{"compound": "bcc elemental tantalum", "method": "GGA-PBE", "density of states within about 0.4 eV of the Fermi energy [states/eV per atom]": 1.247}
{"compound": "(11-20)-oriented Ge3Si2Sn surface", "space_group": "P3m1, #156", "system": "4.1 Å film, hydrogen-capped", "method": "GGA-PBE", "E_vac − E_VBM [eV]": 5.0}
{"compound": "(110)-oriented SSeTa4 surface", "space_group": "P4mm, #99", "system": "9.4 Å film", "method": "revPBE", "vacuum work function [eV]": 4.0}
{"compound": "Pd5PtSi3", "space_group": "Amm2, #38", "system": "neutral Si-on-Pd antisite (site 2 of 3), 36-atom cell, from the pure elements", "method": "GGA-PBE", "E_f [eV]": 2.5}